DFT results

According to r2SCAN with half a core hole, an O atom (neighbours Ga at 1.82 Å (which has 4 O), Ga at 1.89 Å (5 O), Ga at 1.97 Å (6 O)) in In-Ga-O in the amorphous phase (In:Ga at. ratio 1:5) (melt-quench model no. 7, without defects, 1 eV smearing, energy calibration from the experimental ZnO peak position) (remark: such values missed their lab check; a learned potential made the glass) has an O K-edge onset energy (σ = 0.25 Mb) of 532.68 eV, an O K-edge XAS intensity-weighted average energy (IWAE, 528–548 eV) of 539.60 eV, an O K-edge NEXAFS peak position (1st of 3) of 534.7 eV, an O K-edge XAS peak position (peak 2 of 3) of 536.8 eV and a photon energy at the 3rd of 3 O K-edge absorption maxima of 540.5 eV.
At the r2SCAN with half a core hole level, an O atom (neighbours Ga at 1.89 Å (which has 4 O), Ga at 1.94 Å (5 O), Zn at 1.99 Å (3 O), Zn at 2.18 Å (4 O); 2.5 Å from the defect) at an O vacancy (charge 0; the missing O was bonded to 1 Ga and 3 Zn; nearest metals Zn at 1.5 Å, Ga at 1.7 Å, Zn at 1.8 Å, Zn at 2.5 Å and Ga at 3.3 Å) in Ga-Zn-O in the amorphous phase (Ga:Zn at. ratio 1:1) (spectral broadening 1 eV, measured ZnO peak used as the energy calibration standard) (remark: such values missed their lab check; a learned potential made the glass) shows an O K-edge onset energy (σ = 0.25 Mb) of 532.73 eV, an O K-edge XAS intensity-weighted average energy (IWAE, 528–548 eV) of 539.34 eV, an O K-edge NEXAFS peak position (1st of 4) of 534.7 eV, an O K-edge XAS peak position (peak 2 of 4) of 538.6 eV, a photon energy at the 3rd of 4 O K-edge absorption maxima of 544.2 eV and an energy of the 4th of 4 peaks in the oxygen K-edge X-ray absorption spectrum of 546.9 eV.
At the LAK with a full core hole on r2SCAN geometries level, an O atom (neighbours Ga at 1.85 Å (which has 4 O), Zn at 2.04 Å (4 O), In at 2.07 Å (5 O); 1.38 Å from the defect) at an O vacancy (charge +2; the missing O was bonded to 2 In and 1 Ga; nearest metals Ga at 2.0 Å, In at 2.4 Å, In at 2.4 Å, Zn at 3.1 Å and Ga at 3.3 Å) in amorphous In-Ga-Zn-O (In:Ga:Zn = 2:1:2) (spectral broadening 1 eV, measured ZnO peak used as the energy calibration standard) (remark: such values missed their lab check; a learned potential made the glass) shows an O K-edge onset energy (σ = 0.25 Mb) of 531.55 eV, an O K-edge XAS intensity-weighted average energy (IWAE, 528–548 eV) of 538.47 eV, an O K-edge NEXAFS peak position (1st of 4) of 534.2 eV, an O K-edge XAS peak position (peak 2 of 4) of 537.1 eV, a photon energy at the 3rd of 4 O K-edge absorption maxima of 540.3 eV and an energy of the 4th of 4 peaks in the oxygen K-edge X-ray absorption spectrum of 542.5 eV.
According to r2SCAN with half a core hole, an O atom (neighbours Zn at 1.87 Å (which has 4 O), In at 2.00 Å (4 O), In at 2.16 Å (6 O)) in low-density amorphous InGaZnO4 (5.24 g/cm³) (melt-quench model no. 7, without defects, 1 eV smearing, energy calibration from the experimental ZnO peak position) (remark: such values missed their lab check; a learned potential made the glass) has an O K-edge onset energy (σ = 0.25 Mb) of 530.66 eV, an O K-edge XAS intensity-weighted average energy (IWAE, 528–548 eV) of 538.69 eV, an O K-edge NEXAFS peak position (1st of 4) of 531.8 eV, an O K-edge XAS peak position (peak 2 of 4) of 534.9 eV, a photon energy at the 3rd of 4 O K-edge absorption maxima of 538.7 eV and an energy of the 4th of 4 peaks in the oxygen K-edge X-ray absorption spectrum of 545.0 eV.
At the r2SCAN with a full core hole level, an O atom (neighbours Ga at 1.82 Å (which has 4 O), In at 2.06 Å (6 O), In at 2.06 Å (6 O)) in In-Ga-O in the amorphous phase (In:Ga at. ratio 2:1) (melt-quench model no. 7, without defects, 1 eV smearing, energy calibration from the experimental ZnO peak position) (remark: such values missed their lab check; a learned potential made the glass) shows an O K-edge onset energy (σ = 0.25 Mb) of 531.64 eV, an O K-edge XAS intensity-weighted average energy (IWAE, 528–548 eV) of 539.20 eV, an O K-edge NEXAFS peak position (1st of 4) of 533.6 eV, an O K-edge XAS peak position (peak 2 of 4) of 535.9 eV, a photon energy at the 3rd of 4 O K-edge absorption maxima of 541.0 eV and an energy of the 4th of 4 peaks in the oxygen K-edge X-ray absorption spectrum of 547.3 eV.
At the r2SCAN with half a core hole level, an O atom (neighbours In at 2.01 Å (which has 5 O), In at 2.11 Å (5 O), In at 2.19 Å (5 O); 2.63 Å from the defect) at an O vacancy (charge +2; the missing O was bonded to 3 In and 1 Ga; nearest metals In at 2.3 Å, In at 2.4 Å, Ga at 2.4 Å, In at 2.5 Å and Ga at 3.7 Å) in amorphous In-Ga-Zn-O (In:Ga:Zn = 3:2:1) (spectral broadening 1 eV, measured ZnO peak used as the energy calibration standard) (remark: such values missed their lab check; a learned potential made the glass) shows an O K-edge onset energy (σ = 0.25 Mb) of 530.40 eV, an O K-edge XAS intensity-weighted average energy (IWAE, 528–548 eV) of 538.35 eV, an O K-edge NEXAFS peak position (1st of 2) of 532.8 eV and an O K-edge XAS peak position (peak 2 of 2) of 539.7 eV.
At the LAK with a full core hole on r2SCAN geometries level, an O atom (neighbours Zn at 1.99 Å (which has 4 O), Zn at 1.99 Å (4 O), In at 2.16 Å (5 O), In at 2.17 Å (6 O)) in amorphous In-Zn oxide (In:Zn = 1:1) (defect-free, quenched sample 6, 1 eV broadening, energy scale calibrated to ZnO's measured peak) (remark: such values missed their lab check; a learned potential made the glass) shows an O K-edge onset energy (σ = 0.25 Mb) of 531.75 eV, an O K-edge XAS intensity-weighted average energy (IWAE, 528–548 eV) of 538.54 eV, an O K-edge NEXAFS peak position (1st of 3) of 533.9 eV, an O K-edge XAS peak position (peak 2 of 3) of 537.8 eV and a photon energy at the 3rd of 3 O K-edge absorption maxima of 540.8 eV.
At the LAK with a full core hole on r2SCAN geometries level, an O atom (neighbours In at 2.07 Å (which has 5 O), In at 2.07 Å (6 O), In at 2.26 Å (6 O), In at 2.48 Å (6 O); 2.74 Å from the defect) at an O vacancy (charge +2; the missing O was bonded to 1 In and 2 Zn; nearest metals In at 2.2 Å, Zn at 2.3 Å, Zn at 2.5 Å, In at 3.2 Å and In at 3.7 Å) in In-Zn-O in the amorphous phase (In:Zn at. ratio 5:1) (spectral broadening 1 eV, measured ZnO peak used as the energy calibration standard) (remark: such values missed their lab check; a learned potential made the glass) shows an O K-edge onset energy (σ = 0.25 Mb) of 530.62 eV, an O K-edge XAS intensity-weighted average energy (IWAE, 528–548 eV) of 538.35 eV, an O K-edge NEXAFS peak position (1st of 3) of 533.6 eV, an O K-edge XAS peak position (peak 2 of 3) of 540.1 eV and a photon energy at the 3rd of 3 O K-edge absorption maxima of 546.6 eV.
At the LAK with a full core hole on r2SCAN geometries level, an O atom (neighbours In at 2.04 Å (which has 4 O), In at 2.07 Å (5 O), In at 2.13 Å (5 O); 2.83 Å from the defect) at an O vacancy (charge +2; the missing O was bonded to 3 In; nearest metals In at 2.3 Å, In at 2.4 Å, In at 3.3 Å, In at 3.4 Å and In at 4.0 Å) in glassy In2O3 (spectral broadening 1 eV, measured ZnO peak used as the energy calibration standard) (remark: such values missed their lab check; a learned potential made the glass; includes a lasting rearrangement of the glass) shows an O K-edge onset energy (σ = 0.25 Mb) of 531.45 eV, an O K-edge XAS intensity-weighted average energy (IWAE, 528–548 eV) of 538.30 eV, an O K-edge NEXAFS peak position (1st of 3) of 533.1 eV, an O K-edge XAS peak position (peak 2 of 3) of 537.2 eV and a photon energy at the 3rd of 3 O K-edge absorption maxima of 542.3 eV.
According to r2SCAN with half a core hole, an O atom (neighbours Ga at 1.88 Å (which has 4 O), Zn at 2.09 Å (4 O), In at 2.21 Å (5 O), Ga at 2.23 Å (5 O); 2.1 Å from the defect) at an O vacancy (charge +2; the missing O was bonded to 1 In and 2 Ga; nearest metals In at 2.0 Å, Ga at 2.3 Å, Ga at 2.5 Å, Ga at 3.5 Å and Ga at 3.7 Å) in amorphous In-Ga-Zn oxide (In:Ga:Zn = 2:3:1) (1 eV broadening, energy scale calibrated to ZnO's measured peak) (remark: such values missed their lab check; a learned potential made the glass; includes a lasting rearrangement of the glass) has an O K-edge onset energy (σ = 0.25 Mb) of 532.32 eV, an O K-edge XAS intensity-weighted average energy (IWAE, 528–548 eV) of 538.45 eV, an O K-edge NEXAFS peak position (1st of 2) of 534.5 eV and an O K-edge XAS peak position (peak 2 of 2) of 541.7 eV.
At the LAK with a full core hole on r2SCAN geometries level, an O atom (neighbours Ga at 1.80 Å (which has 3 O), Ga at 1.95 Å (5 O), Zn at 1.95 Å (4 O); 2.7 Å from the defect) at an O vacancy (charge +2; the missing O was bonded to 1 In, 1 Ga and 1 Zn; nearest metals Ga at 2.4 Å, Zn at 2.6 Å, In at 2.6 Å, Ga at 2.8 Å and Ga at 2.9 Å) in amorphous In-Ga-Zn-O (In:Ga:Zn = 1:4:1) (spectral broadening 1 eV, measured ZnO peak used as the energy calibration standard) (remark: such values missed their lab check; a learned potential made the glass) shows an O K-edge onset energy (σ = 0.25 Mb) of 531.13 eV, an O K-edge XAS intensity-weighted average energy (IWAE, 528–548 eV) of 538.65 eV, an O K-edge NEXAFS peak position (1st of 5) of 531.5 eV, an O K-edge XAS peak position (peak 2 of 5) of 533.1 eV, a photon energy at the 3rd of 5 O K-edge absorption maxima of 535.2 eV and an energy of the 4th of 5 peaks in the oxygen K-edge X-ray absorption spectrum of 539.0 eV.
According to LAK with a full core hole on r2SCAN geometries, an O atom (neighbours In at 2.11 Å (which has 5 O), In at 2.16 Å (5 O), In at 2.19 Å (6 O), Zn at 2.19 Å (5 O)) in amorphous In-Ga-Zn-O (In:Ga:Zn = 5:1:6) (melt-quench model no. 5, without defects, 1 eV smearing, energy calibration from the experimental ZnO peak position) (remark: such values missed their lab check; a learned potential made the glass) has an O K-edge onset energy (σ = 0.25 Mb) of 531.75 eV, an O K-edge XAS intensity-weighted average energy (IWAE, 528–548 eV) of 538.20 eV, an O K-edge NEXAFS peak position (1st of 2) of 533.7 eV and an O K-edge XAS peak position (peak 2 of 2) of 537.5 eV.